DFT results

4H-SiC(0001) surface with each topmost Si atom capped by one H atom, Mo atom (in ClMoO2; bonded to 2 O and Cl, and to Si of the surface) of the adsorbed product of the step Si-H* + MoO2Cl2 → Si-MoO2Cl* + HCl, adsorbate coverage of 1.02 per nm²; r2SCAN ΔSCF on r2SCAN+rVV10 geometries (remark: not checked against measurements; the product may have lower forms; less sure for a transition metal in a compound); initial-state contribution to the Mo 3d5/2 core-level shift relative to Mo bonded to 2 O and 2 Cl in gas-phase MoO2Cl2 -0.96 eV
a-InGaZnO4 model prepared by cooling at 270 K/ps, O atom (bonded to 1 Ga and 2 Zn; 3.54 Å from the defect) at interstitial H (charge -1; as a hydroxyl; nearest metals Zn at 2.4 Å, Zn at 2.4 Å, In at 2.5 Å, Ga at 2.6 Å and In at 2.6 Å); LAK on r2SCAN geometries (remark: such values missed their lab check; a learned potential made the glass; metals trap two of the electrons, and in HSE06 such forms are almost never as stable as charge +1; the sign means little, as η is near 1); electric quadrupole coupling constant C_Q of the O-17 nucleus 4.19 MHz
rhombohedral calcium disilicide (R-3m, #166), native calcium interstitial; r²SCAN (remark: not checked against measurements; a lower path may exist); migration volume along c 27.9 Å^3; ν* (Vineyard), ∥ c 40 THz; absolute value of the imaginary vibrational frequency at the transition state for the jump along the c axis 0.8 THz
SiO2(101) surface (α-cristobalite) bearing 4.9 OH/nm² as single silanols, reaction O-H* + SiH2(NEt2)2 → O-SiH2(NEt2)* + HNEt2 (first ligand exchange), 1.63 nm² surface cell; ωB97M-V//r2SCAN+rVV10 with a CCSD(T) cluster correction (remark: r2SCAN+rVV10 missed its lab check on barriers); forward reaction barrier from the adsorbed state 0.28 eV; relative energy of the transition state (zero = separated reactants) -0.76 eV; Eb,rev referenced to the adsorbed products 0.72 eV; overall kinetic barrier for reaction and desorption (largest cumulative climb between any state and a later one) 0.45 eV
phosphorus substituted for copper at the (112)[1-10] symmetrical tilt grain boundary in theta-CuAl2, substitutional at the most compressed Cu site, one solute per 0.83 nm²; r²SCAN (remark: not checked against measurements); energy of the segregated solute minus that of the solute on a substitutional site in bulk CuAl2 0.39 eV
SiH3CH3* → CH3* + SiH3* on Mo(110); r2SCAN+rVV10//rev-vdW-DF2 (remark: not checked against measurements); energy change of the surface reaction, each species adsorbed on its own -0.60 eV
hexagonal pentatitanium trisilicide (P63/mcm, #193), randomly placed Si atoms on Ti sites, 6.2 defects per 100 lattice sites, i.e. 10% of the Ti sublattice; r2SCAN on PBEsol geometries; electronic density of states at the Fermi energy, N(EF) 0.62 states/(eV atom)
surface of amorphous HfO2, initially clean, with HF adsorbed at an areal density of 5.0 nm⁻², 1.20 nm² surface cell; r2SCAN+rVV10 (remark: a rebuilt layer, which a real surface needn't reach; from a provisional projection; one patch of a glass that a learned potential made); mean F-Hf ICOHP for added F bonded to 1 Hf -6.27 eV; mean F-Hf bond order (ICOBI) for added F bonded to 1 Hf 0.71
non-crystalline In–Ga–Zn oxide with [In]:[Ga]:[Zn] = 2:1:2, In atom (bonded to 5 O; to 6 O without the defect; 2.61 Å from the defect) at an O vacancy (charge +2; the missing O was bonded to 2 In, 1 Ga and 1 Zn; nearest metals Zn at 1.9 Å, Ga at 2.0 Å, In at 2.4 Å, In at 2.6 Å and Ga at 3.3 Å); r²SCAN (remark: not checked against measurements; a learned potential made the glass; without the cell's charged background, about 0.2 eV higher per unit of positive charge; with the core hole its sign may differ); In 1s BE shift (initial state only) vs. mean In BE of the defect-free film 0.23 eV; In 1s binding energy shift without final-state effects, relative to the same atom in the absence of the defect 0.11 eV
gas-phase dissociative ionization e⁻ + nPrOH → CH3CH2CHOH⁺ + H + 2 e⁻, parent molecule: 1-propanol; B2GP-PLYP-D3(BJ)//ωB97X-D3(BJ) (remark: this method's mean absolute error is over its lab check's limit); thermochemical threshold at 0 K 10.43 eV
isolated neutral Na–Ba atom pair, lowest state found, impact parameter b = 0, vs. Ecm; scalar-relativistic LDA (remark: not checked against measurements); classical turning point at 1 eV 2.515 Å; classical turning point at 3 eV 2.115 Å; classical turning point at 10 eV 1.716 Å; classical turning point at 30 eV 1.372 Å; classical turning point at 100 eV 1.015 Å; classical turning point at 300 eV 0.766 Å
diamond cubic elemental silicon (Fd-3m, #227), interstitial osmium atom, charge +1, spin 1/2, about D2d symmetry, nucleus: Si with 4 Si at 2.36 to 2.40 Å and 1 Os at 2.71 Å, 2.71 Å from the atom with the most spin, mean of 4 alike; DD-PBE0 on HSE06 geometries (remark: sensitive to the k-mesh; the isotropic part lacks core polarization); isotropic part of the ²⁹Si hyperfine tensor 3.82 MHz; anisotropic ²⁹Si hyperfine constant b (A∥ = a + 2b) 0.41 MHz
atomic F adsorbed on Ru(0001), with a quarter layer of O in hcp hollows (2×2), 0.99 adsorbates per nm²; r2SCAN+rVV10 (remark: not checked against measurements); E_ads (negative for stable adsorption) -4.08 eV; adsorption energy E_ads, with ½ E(F2) as the adsorbate reference -3.21 eV
reaction MoCl* + H* → Mo* + HCl* on hexagonal MoSi2(10-11); non-spin-polarized r2SCAN+rVV10//rev-vdW-DF2 in VASP (remark: the same calculation in rev-vdW-DF2 missed its lab check; these minima needn't be the lowest); forward activation energy from the local minimum immediately preceding the transition state 2.286 eV; intrinsic reverse barrier from the local minimum adjoining the transition state on the product side 0.012 eV
aqueous Ge(OH)3-SnH3 + F⁻ reaction (Ge–Sn cleavage, GeSn cluster model), 1 M etchant, 3 more waters treated explicitly, associative channel; ωB97M-V/C-PCM//B3LYP-D4 (remark: this method missed its lab check); ΔG of the reactant complex vs. separated reactants (25 °C) 16.0 kJ/mol; relative Gibbs energy of TS1 (Ge-F formation, 25 °C, separated reactants taken as zero) 26.3 kJ/mol; Gibbs free energy of the first intermediate (adduct) relative to the separated reactants at 25 °C 15.5 kJ/mol; G_rel(TS2) at 25 °C (Ge–Sn bond rupture, isolated reactants = 0) 73.4 kJ/mol; Gibbs free energy change at 25 °C from the separated reactants to the second intermediate, with the bond broken and a new group bonded to the central atom 66.4 kJ/mol; free-energy change at 25 °C on going from the isolated reactants to the third transition state (formation of the Ge-O bond) 67.5 kJ/mol
rutile tin(IV) oxide, iron substituting for tin, charge +1, spin 3/2, about D2h symmetry, nucleus: Sn with 6 O at 2.06 to 2.08 Å, 5.74 Å from the atom with the most spin, mean of 8 alike; PBEsol on HSE06 geometries (remark: the ground state is unsure; the isotropic part lacks core polarization); isotropic ¹¹⁹Sn hyperfine coupling constant A_iso -0.53 MHz; anisotropic ¹¹⁹Sn hyperfine coupling constant b (A∥ = a + 2b) -0.12 MHz
hydroxylated α-Al2O3(0001), with 15.3 bridging OH per nm², after replacing 0.7 OH per nm² by F, reaction OH(surface) + HF(g) → F(surface) + H2O(g), 1.37 nm² cell; rev-vdW-DF2//r2SCAN+rVV10 (remark: not checked against measurements); mean ΔE_rxn from zero up to this coverage -0.69 eV
alpha-Ga2O3 (R-3c), W on Ga's site; DD-RSH-CAM; shortest W–O separation, defect charge +3 1.82 Å; off-center displacement of W (charge state +3) 0.06 Å; shortest W–O separation, defect charge +2 1.82 Å; off-center displacement of W (charge state +2) 0.07 Å; shortest W–O separation, defect charge +1 1.97 Å; off-center displacement of W (charge state +1) 0.06 Å
formation of GeF(OH)(GeH3)2 and SiH4 from HF and Ge(OH)(GeH3)2(SiH3) in aqueous solution, non-ionized species at 1 mol·L⁻¹ in pure water, solvent not modeled explicitly; r2SCAN-D4/SMD//B3LYP-D4 (remark: checked against only a few measurements; the continuum hydrates HF too weakly); free-energy change ΔG from reactants to products at 25 °C -59.3 kJ/mol
Co on free-standing pristine 1L h-BN under +2% biaxial strain (tensile); HSE06+rVV10 on r2SCAN+rVV10 geometries (remark: the same calculation in r2SCAN+rVV10 missed its lab check); E_bind at the most favourable binding site, free-atom reference, positive when bound 0.32 eV; transition-state energy relative to the isolated atom, for passage through the sheet 5.33 eV
Cl substituting for Si at the (131) twin boundary in C54 TiSi2, 1.37 solute atoms per nm², with a the shortest axis and c the longest; GGA-PBEsol (remark: not checked against measurements); segregation energy from the same sort of site in bulk TiSi2 (negative if bound) at the most stable site -0.28 eV
uncovered Pt(111) substrate, one impact of a neutral 14.3 eV Xe atom, 45° off-normal incidence, aimed along a line 1.59 Å from one top-layer Pt atom and 1.69 Å from another, substrate temperature 0 K, depths relative to the highest substrate atom, negative above it; r2SCAN molecular dynamics (remark: one trajectory, not a mean); slab kinetic energy at 1.3 fs 0.00 eV; slab kinetic energy at 16.5 fs 0.00 eV; slab kinetic energy at 30.6 fs 0.00 eV; slab kinetic energy at 44.8 fs 0.00 eV; slab kinetic energy at 59.1 fs 0.01 eV; slab kinetic energy at 74 fs 0.15 eV
one Mo atom on unsupported monolayer h-BN with one missing B atom; rev-vdW-DF2 on r2SCAN+rVV10 geometries (remark: not checked against measurements; leaving the opening costs more); permeation barrier across the sheet, referenced to the landing site 2.09 eV
gas-phase reaction TaCl4(NEtMe) → TaCl3(NEtMe) + Cl; a collision-limit estimate on r2SCAN-D4//PBE0-D3(BJ) (remark: not checked against measurements); upper-limit estimate of log10(k∞ / s⁻¹) at T = 200 °C -24.5; upper-limit estimate of log10(k∞ / s⁻¹) at T = 300 °C -17.4; upper-limit estimate of log10(k∞ / s⁻¹) at T = 400 °C -12.3
gaseous Hf(OEt)4⁺, doublet, cation of: tetraethoxohafnium; ωB97X-D3(BJ); net atomic charge of hafnium in the Hirshfeld scheme 0.91 e; least positive Hirshfeld charge on one ethoxo ligand -0.10 e; most positive Hirshfeld charge on one ethoxo ligand 0.40 e; Hirshfeld spin density on Hf 0.01; lowest Hirshfeld spin population on one ethoxo ligand 0.00; highest Hirshfeld spin population on one ethoxo ligand 0.95
RuO2 adsorbed on O-precovered (20.5 nm⁻²) Al-terminated RuAl(100), surface cell area 1.07 nm²; r2SCAN+rVV10//rev-vdW-DF2 (remark: the same calculation in rev-vdW-DF2 missed its lab check on clean surfaces; the surface itself rearranges; the layer rearranges into a higher form than its reference, and a lower one may exist; an adsorbed state may be short-lived; the layer has a lower arrangement that the search missed; may include a further rebuilding of the surface); adsorption energy (negative values indicate binding) -2.57 eV; adsorption energy penalty vs. the clean surface (positive = weaker binding) 4.23 eV
bare TiN(100) surface, surface Ti atom (bonded to 5 N, and to F of the adsorbate; 0.1 Å below the adsorbate-free surface's top heavy atom) beside reacted hexafluoroacetylacetone (enol) (split into C5H2F5O2 (on Ti) and F (on Ti)), adsorbate coverage of 0.86 per nm²; RPBE ΔSCF on r2SCAN+rVV10 geometries (remark: its lab check passed, but had no case like this; its calibration, in a metal, may not carry over; other products may be lower); Ti 2p3/2 XPS peak position on a Fermi-referenced binding-energy scale calibrated with one measured line 454.86 eV
gas-phase dissociative ionization e⁻ + Ru(EtCp)Me(CO)2 → Ru(EtCp)(CO)2⁺ (rearranged) + CH3 + 2 e⁻; r2SCAN-D4//ωB97X-D3(BJ) (remark: not checked against measurements); thermochemical threshold at 0 K 8.94 eV
(2×1)-reconstructed Si0.5Ge0.5(100) surface with each dimer atom terminated by one hydrogen atom, etch step (*GeH)(*Si)2Si(OH) + H2O(g) → (*Si)2Si(OH)2 + *GeH2 (H2O breaking the Si-Ge dimer bond), reactant geometry at Si: r(Si–O) = 1.66, r(Si–Si) = 2.35 and 2.36, r(Si–Ge) = 2.47 Å, scissile bond 2.47 Å, A_cell = 1.22 nm²; r2SCAN+rVV10 (remark: one random arrangement of the alloy); ΔZPE‡ (relative to the adsorbed state) -0.02 eV; zero-point energy correction to the TS energy with respect to the isolated reactants 0.07 eV; zero-point energy term in the adsorption energy of the pre-reaction complex 0.08 eV; zero-point energy correction to the reaction energy relative to the separated reactants 0.00 eV
one Cu atom on free-standing pristine monolayer 1T-HfSe2, where it lands; r2SCAN+rVV10; Bader effective charge of Cu, positive for electron loss 0.27 e; minimum Cu–Se distance 2.31 Å; minimum Cu–Hf distance 2.87 Å
gas-phase dissociation ZnEt2(NH3)⁻ (in loosely held pieces) → ZnEt(NH3)⁻ (as loosely held pieces) + C2H5; ωB97M-V//ωB97X-D3(BJ) (remark: not checked against measurements; more diffuse functions might bind the anion more; the ion is at best metastable; a dipole-bound anion wouldn't show in this basis); ΔE_diss(0 K) 1.54 eV
the gas-phase abstraction ScCl3 + CH3 → ScCl2 + CH3Cl; ωB97M-V//ωB97X-D3(BJ) (remark: this method missed its lab check on activation energies; the saddle lies below the separated products); 298 K activation enthalpy for the doublet channel measured from the separated-reactant asymptote 94.4 kJ/mol